| crystal | symmetry | theory | result |
|---|---|---|---|
| CsCdPuSe3 | Cmcm | HSE06 hybrid DFT | calculated E_g^dir 2.43 eV |
| M-SbOF | - | HSE06 hybrid DFT | calculated E_g^dir 4.37 eV; calculated band-gap energy (incl. SOC) 4.34 eV; calculated lowest direct bandgap including spin-orbit interaction 4.34 eV |
| AcTeF | No. 194 | HSE06 hybrid DFT | calculated E_g^dir 2.06 eV; calculated band-gap energy (incl. SOC) 1.73 eV; calculated lowest direct bandgap including spin-orbit interaction 1.73 eV |
| C₁₆H₁₇ClO₂Sn | No. 9 | HSE06 hybrid DFT | calculated E_g^dir 5.45 eV; calculated band-gap energy (incl. SOC) 5.42 eV; calculated lowest direct bandgap including spin-orbit interaction 5.44 eV |
| Tl₂Ce₂TiS₆ | No. 12 | HSE06 hybrid DFT | calculated E_g^dir 1.77 eV |
| SrMnF₆ | No. 163 | r2SCAN+U | calculated E_g^dir 4.05 eV |
| RbKPdCl4 | Pmmm | r2SCAN+rVV10 | calculated E_g^dir 1.79 eV |
| RbTlCo₂Br₈ | No. 2 | HSE06 hybrid DFT | calculated E_g^dir 1.75 eV; calculated band-gap energy (incl. SOC) 1.73 eV |
| SrIrIO₆ | No. 149 | HSE06 hybrid DFT | calculated E_g^dir 2.58 eV; calculated band-gap energy (incl. SOC) 1.92 eV; calculated lowest direct bandgap including spin-orbit interaction 2.16 eV |
| Li2TlCrF8 | Cmmm | HSE06 hybrid DFT | calculated E_g^dir 3.66 eV; calculated band-gap energy (incl. SOC) 3.47 eV |
| Sr₂Pb₂YCu₃O₈ | No. 53 | HSE06 hybrid DFT | calculated E_g^dir 2.46 eV; calculated band-gap energy (incl. SOC) 2.40 eV |
| SnCl₄·8H₂O | No. 15 | HSE06 hybrid DFT | calculated E_g^dir 5.12 eV; calculated band-gap energy (incl. SOC) 5.03 eV; calculated lowest direct bandgap including spin-orbit interaction 5.11 eV |
| ordered NaMg₀.₅Zn₀.₅Sb | No. 72 | HSE06 hybrid DFT | calculated E_g^dir 1.21 eV; calculated band-gap energy (incl. SOC) 0.76 eV; calculated lowest direct bandgap including spin-orbit interaction 1.03 eV |
| ordered In₀.₅Al₀.₅F₂ | No. 140 | r2SCAN meta-GGA | calculated E_g^dir 3.44 eV |
| CsSrCo₂Br₈ | No. 2 | HSE06 hybrid DFT | calculated E_g^dir 1.01 eV |
| C₆H₄CdN₄S₂ | No. 11 | HSE06 hybrid DFT | calculated E_g^dir 3.69 eV; calculated band-gap energy (incl. SOC) 3.61 eV |
| CsRb2Ca2Br7 | I4/mmm | HSE06 hybrid DFT | calculated E_g^dir 5.66 eV; calculated band-gap energy (incl. SOC) 5.40 eV |
| AcGaHfO₅ | No. 15 | HSE06 hybrid DFT | calculated E_g^dir 5.58 eV; calculated band-gap energy (incl. SOC) 5.50 eV; calculated lowest direct bandgap including spin-orbit interaction 5.50 eV |
| RbTl₂VBr₈ | No. 10 | HSE06 hybrid DFT | calculated E_g^dir 0.25 eV; calculated band-gap energy (incl. SOC) 0.24 eV |
| CdMn₂Br₆ | No. 12 | HSE06 hybrid DFT | calculated E_g^dir 4.03 eV |
| C₁₁H₁₅N₃O₅ | No. 2 | r2SCAN+rVV10 | calculated E_g^dir 3.33 eV |
| Pu₂H₃Cl | No. 164 | HSE06 hybrid DFT | calculated E_g^dir 1.11 eV |
| MgMnCl₆ | No. 5 | HSE06 hybrid DFT | calculated E_g^dir 2.30 eV |
| NiSnTeO₆ | No. 163 | HSE06 hybrid DFT | calculated E_g^dir 2.32 eV; calculated band-gap energy (incl. SOC) 2.31 eV |